Calculated properties

Mg2C (Fm-3m) by r2SCAN meta-GGA → modulus of rigidity (G) 89 GPa, modulus of elasticity 205 GPa
Bi2Se2S (R-3m) by r2SCAN+D4 → modulus of rigidity (G) 19 GPa, modulus of elasticity 48 GPa
Tb$_{2}$MgS$_{4}$ (Fd$\bar{3}$m, #227) by r2SCAN meta-GGA → modulus of rigidity (G) 26 GPa, modulus of elasticity 70 GPa
B1 PbS by r2SCAN+rVV10 → modulus of rigidity (G) 33 GPa, modulus of elasticity 84 GPa; vs experimental value: shear modulus = 32.6 GPa (galena), Young's modulus = 70.2 GPa (300 K, ultrasonic pulse-echo)
Th2Zn17-type Sm$_{2}$Fe$_{15}$Al$_{2}$ by r2SCAN meta-GGA → modulus of rigidity (G) 63 GPa, modulus of elasticity 161 GPa
Mn5Ge3 (P63/mcm) by r2SCAN+rVV10 → modulus of rigidity (G) 63 GPa, modulus of elasticity 160 GPa
NaAs (P2$_{1}$/c, #14) by r2SCAN+rVV10 → modulus of rigidity (G) 16 GPa, modulus of elasticity 42 GPa
MgTa2N3 (P63/mcm) by r2SCAN meta-GGA → modulus of rigidity (G) 220 GPa, modulus of elasticity 529 GPa
CaZn$_{2}$F$_{6}$ (P$\bar{3}$1m, #162) by r2SCAN+rVV10 → modulus of rigidity (G) 32 GPa, modulus of elasticity 85 GPa
Cu2(PO4)F (C2/c) by r2SCAN+U → modulus of rigidity (G) 57 GPa, modulus of elasticity 151 GPa
Gd$_{7}$Ti$_{8}$O$_{26}$ (P1, #1) by r2SCAN+U → modulus of rigidity (G) 67 GPa, modulus of elasticity 172 GPa
In$_{2}$Ga$_{3}$As$_{3}$S$_{3}$ (Pmm2, #25) by r2SCAN+rVV10 → modulus of rigidity (G) 23 GPa, modulus of elasticity 58 GPa